Computed values

compound  space group  system  theory  result  lab value
monoclinic CsFe$_2$O$_4$ (cesium iron oxide)  Cm  -  r2SCAN+U  theoretical density 4.02 g/cm3; energy above the convex hull of competing phases 105 meV per atom  -
trigonal LuYF$_6$ (lutetium yttrium fluoride)  P$\bar{3}$  -  HSE06 hybrid DFT  calculated energy gap 10.50 eV  -
InSnI2Cl  Cm  -  HSEsol  calculated energy gap 2.28 eV  -
NaMn2AgBi2  P4mm  -  r2SCAN+rVV10  maximum local magnetic moment 4.17 μB; μ$_{0M}$ 0.00 T; spin polarization ratio at the Fermi energy (absolute value) 0.0 %; energy change from FM to the most stable non-FM ordering -148.7 meV per magnetic atom  -
K2NiF4-type Cs$_2$CdCl$_4$  -  -  r2SCAN+rVV10  calculated smallest valence-to-conduction band separation at the same k-point 4.26 eV  -
Na3W2Mo2O13  I4/mmm  -  GGA-PBEsol  theoretical density 5.48 g/cm3  -
monoclinic CsAgC$_4$Cl$_2$  Pm  -  r2SCAN+rVV10  net magnetization 0.00 Bohr magnetons per atom  -
La2YMn3O9  Pnma  double counting: following, kelvin: 600  PBEsol+DMFT at 600 K, paramagnetic  DMFT band gap in the paramagnetic phase 1.0 eV; maximum single-axis long-lived local moment of the paramagnetic phase from DMFT 3.9 μB; maximum root-mean-square z component of the instantaneous local moment in DMFT 3.98 μB  -
antiperovskite Rb$_3$AuO  Pm$\bar{3}$m  -  HSE06 hybrid DFT  calculated energy gap 1.03 eV  -
cubic CaSc$_2$O$_4$ (calcium scandium oxide)  Fd$\bar{3}$m  -  r2SCAN+U  net magnetization 0.00 Bohr magnetons per atom  -
hexagonal BaSnCl$_6$ (barium tin chloride)  P6$_3$/m  -  r2SCAN+rVV10  ΔH$_f$ -1.85 eV atom⁻¹  -
orthorhombic Li$_2$MgF$_4$ (lithium magnesium fluoride)  Imma  -  HSE06 hybrid DFT  calculated energy gap 9.84 eV  -
orthorhombic BaVF$_4$ (barium vanadium fluoride)  Cmc2$_1$  -  r2SCAN meta-GGA  ΔH$_f$ -3.62 eV atom⁻¹  -
tetragonal Zr-Ti-Ga compound ZrTi$_2$Ga$_4$  I4/mmm  -  r2SCAN meta-GGA  mean atomic volume 16.5 Å³ per atom  -
hexagonal KAsF$_6$  P6$_3$mc  -  GGA-PBE  calculated smallest valence-to-conduction band separation at the same k-point 5.55 eV  -
orthorhombic ZnCo$_2$S$_4$ (zinc cobalt sulfide)  Pnma  -  r2SCAN meta-GGA  ΔH$_f$ -0.47 eV atom⁻¹  -
orthorhombic Li$_2$Co$_2$(SO$_4$)$_3$  Fmm2  -  r2SCAN+U  theoretical density 3.38 g/cm3; energy above the convex hull of competing phases 23 meV per atom  -
cubic perovskite RbPbF$_3$  -  -  HSE06 hybrid DFT  calculated energy gap 3.95 eV  -
Zr4Re5Tc3  P-6m2  (10-10) surface  RPBE  DFT-RPBE adsorption energy E$_{ads}$ of O -2.53 eV  -
tetragonal Rb$_2$NbCl$_6$ (rubidium niobium chloride)  I4/mmm  -  HSE06 hybrid DFT  calculated energy gap 1.59 eV  -
monoclinic CaAl$_2$SiO$_6$  P2$_1$/c  -  r2SCAN meta-GGA  optical dielectric constant calculated with r2SCAN 2.98  -
hexagonal Sc$_3$BeAl$_3$Si$_2$ (scandium beryllium aluminum silicide)  P$\bar{6}$2m  -  r2SCAN meta-GGA  net magnetization 0.00 Bohr magnetons per atom  -
Li5Ni3N3  P-62m  -  r2SCAN meta-GGA  modulus of elasticity in shear 51 GPa; tensile modulus 126 GPa  -
monoclinic KMo$_2$F$_7$ (potassium molybdenum fluoride)  C2  -  a study of an altermagnet's splitting in HSE06 (with r2SCAN's k-mesh correction)  HSE06 mean altermagnetic band splitting 0.018 eV  -
orthorhombic LaO(O$_3$)  Pcca  -  r2SCAN+rVV10  mean atomic volume 13.8 Å³ per atom  -
Zn2AlF7  I4/mmm  -  r2SCAN meta-GGA  net magnetization 0.00 Bohr magnetons per atom  -
orthorhombic SbAsS$_2$F$_2$  Pmc2$_1$  -  r2SCAN+D4  ΔH$_f$ -1.14 eV atom⁻¹  -
hexagonal HgTiI$_3$ (mercury titanium iodide)  P$\bar{6}$c2  -  r2SCAN+rVV10  mean atomic volume 41.0 Å³ per atom  -
tetragonal CsAlCl$_4$ (cesium aluminum chloride)  I4$_1$/a  -  r2SCAN+rVV10  centre of gravity of the occupied Cs p-orbital PDOS -5.66 eV; E$_{min}$(Cl p band) − E$_{max}$(Cs p band) 2.29 eV  -
Fe3Br5F  P31m  -  r2SCAN+U+rVV10  calculated energy gap 3.14 eV  -
hexagonal BeO (beryllium oxide)  P6$_3$/mmc  -  r2SCAN+rVV10  bulk modulus K 111 GPa  BeO (P63mc): bulk modulus 240 GPa
monoclinic Zr$_2$SbSe$_5$I  P2$_1$/m  non-spin-polarized  r2SCAN+rVV10  ΔH$_f$ -1.15 eV atom⁻¹  -